DFT results

Within DFT (PBE), the (110) surface of AuInSn in I4mm (4.7 Å film) is found to have an average nearest-neighbor distance of 2.953 Å, a film thickness (nucleus to nucleus) of 2.541 Å and a minimum interatomic distance of 2.940 Å.

Within DFT (PBEsol), the (110) surface of LaSb2 in Cmce (4.4 Å film) is found to have an average nearest-neighbor distance of 2.982 Å, a film thickness (nucleus to nucleus) of 5.105 Å and a minimum interatomic distance of 2.837 Å.

A 2D sheet of hexagonal gallium monotelluride (2 layers thick) was studied in PBE+D3(BJ), where its average nearest-neighbor distance equals 2.561 Å, its z_max − z_min of the atomic positions equals 13.38 Å and its average interlayer spacing equals 8.365 Å.

Within DFT (PBEsol), the (10-10) face of wurtzite beryllium monoxide in P6_3mc (film thickness 4.7 Å) is found to have an average nearest-neighbor distance of 1.517 Å, a film thickness (nucleus to nucleus) of 3.459 Å and a minimum interatomic distance of 1.513 Å.

Within DFT (PBE), the (001) face of palladium (Pd) (film thickness 9.9 Å) is found to have an average nearest-neighbor distance of 2.768 Å, a film thickness (nucleus to nucleus) of 7.803 Å and a minimum interatomic distance of 2.765 Å.

Within r2SCAN meta-GGA, the (110) surface of tetragonal CrB in I41/amd (4.1 Å film) is found to have an average nearest-neighbor distance of 1.892 Å, a film thickness (nucleus to nucleus) of 2.593 Å and a minimum interatomic distance of 1.693 Å.

Within DFT (PBE), a sheet of Ga2TeSe is found to have an average nearest-neighbor distance of 2.536 Å, a z_max − z_min of the atomic positions of 5.163 Å, an a of 6.876 Å, an avg. distance from Se to its 3 NNs of 2.512 Å and an avg. distance from Te to its 3 NNs of 2.691 Å.

Within DFT (PBEsol), the (110) face of TiGeSi in F222 (film thickness 6.3 Å) is found to have an average nearest-neighbor distance of 2.456 Å, a film thickness (nucleus to nucleus) of 5.938 Å and a minimum interatomic distance of 2.406 Å.